Simulation summary

Experimentally, undoped TiO2 (anatase, I41/amd) has a band gap of 3.2 eV (bulk value). At the r2SCAN level, Ge substituting for Ti in anatase TiO2 [I41/amd] (1 in 18) shows a calculated widest gap near the Fermi level of 2.607 eV and a calculated gap between filled and empty levels of 2.607 eV.
At the PBEsol+DMFT level, the Pb_Si defect in Heusler MnFe2Si (sublattice concentration 1/8) shows a largest lasting moment of a d shell in the paramagnet of 2.970 μB and a largest instantaneous moment of a d shell of 3.249 μB.
At the vdW-DF-C09 level, the Pb_In defect in rhombohedral Au3In3Sb [R-3, #148] (sublattice concentration 1/12) shows a density of states within about 0.4 eV of the Fermi level of 0.365 states/eV per atom.
According to HSE06, the Ca_Ba defect in tetragonal BaAuZn2Ga [I4mm, #107] (sublattice concentration 1/5) has a substitution energy of 0.15 eV.